{"compound": "β-Li2SO4", "space_group": "P21/c", "method": "r2SCAN meta-GGA", "mean electron mass [m_e]": 0.64}
{"compound": "RhPtZnAl", "space_group": "F-43m", "method": "r2SCAN meta-GGA", "mean Bader basin volume (Rh) [Å³]": 18.1, "mean Bader basin volume (Pt) [Å³]": 21.5, "mean Bader basin volume (Zn) [Å³]": 9.9, "mean Bader basin volume (Al) [Å³]": 5.1}
{"compound": "NaAg2SbCl8", "space_group": "P-1", "method": "r²SCAN+rVV10", "energy of formation [eV/atom]": -1.0}
{"compound": "Ti3C2Bi", "space_group": "P6_3/mmc", "method": "r2SCAN meta-GGA", "width of hyperbolic range [eV]": 0.00, "mean interband ε2 from 800 to 2500 nm": 34}
{"compound": "Sr5Al5Ge", "space_group": "P-6m2", "method": "r2SCAN meta-GGA", "permittivity at 633 nm (ε1)": 0.93, "permittivity at 633 nm (ε2)": 21}
{"compound": "RhInBi", "space_group": "F-43m", "method": "r2SCAN meta-GGA", "remark": "metallic, and in good metals electrons carry most of the heat", "bulk over shear modulus": 3.45, "longitudinal sound speed [km/s]": 3.65, "transverse sound speed [km/s]": 1.67, "mean sound speed [km/s]": 1.88, "Debye temperature [K]": 197, "minimum lattice thermal conductivity [W/(m K)]": 0.48}
{"compound": "Sc3HfZn4", "space_group": "P4/mmm", "method": "r2SCAN meta-GGA", "remark": "metallic, and in good metals electrons carry most of the heat", "electronic thermal conductivity by Wiedemann Franz at 300 K [W/(m K)]": 21, "bulk over shear modulus": 1.80, "longitudinal sound speed [km/s]": 4.93, "transverse sound speed [km/s]": 2.79, "mean sound speed [km/s]": 3.10, "Debye temperature [K]": 350, "minimum lattice thermal conductivity [W/(m K)]": 0.84}
{"compound": "RbTmSnCl6", "space_group": "P312", "method": "r²SCAN+rVV10 shifted to the HSE06 gap", "refractive index at long wavelengths": 1.78, "electronic permittivity": 3.17, "refractive index at 589 nm": 1.83, "birefringence at long wavelengths": 0.055, "birefringence at 589 nm": 0.063, "Abbe number": 23}